When the (100) surface plane of PtCu₃Zn (No. 12) (film 8.2 angstroms in thickness) is calculated with HSE, the work function is 4.24 eV.
We ran GGA-PBEsol on Pt₂Ge (No. 157) and found that its density of states within about 0.4 eV of the Fermi level is 0.247 states/eV per atom.
When Ru₂CoNi₂Al₃ (No. 160) is calculated with r²SCAN, the volume is 12.4 Å³/atom.
We ran r2SCAN+SOC on the (311) surface of Pd2Si (Fm-3m) (11.9 Å film) and found that its work function is 4.52 eV. In experiments on Pd2Si (P-62m), the work function is 5.1 eV.
When a neutral chlorine-site vacancy (4-fold site) in Sc₄BBrCl₄ (No. 12) (supercell size: 30 atoms) is calculated with BEEF-vdW, the density of states within about 0.4 eV of the Fermi level is 0.467 states/eV per atom.
When La2Ni4AgP3 (P-4m2) is calculated with r²SCAN, the lattice constant a is 4.108 Å and the lattice constant c is 9.496 Å.
We ran MACE-MPA-0 (machine-learned potential) on MgCd₃Zn₂Te₂Se₄ (No. 8) and found that its bulk modulus is 42 GPa.
We ran vdW-DF2 on MgY₂CoO₆ (No. 148) and found that its density of states within about 0.2 eV of the Fermi level is 0.524 states/eV per atom, its spin polarisation near the Fermi level is -98.67 % and its largest spin moment on one atom is 0.703 μB.